Calculated properties

intermetallic Ti3RhCo4Ir4 (space group P2/m) by r2SCAN → formation energy -0.52 eV per atom